Computed values

When Rb2InGaAs2O (Cm) is calculated with DFT-HSE06, the shortest Rb nearest-neighbour distance is 3.089 angstrom and the maximum distance from Rb to its first-shell neighbors is 3.124 angstrom.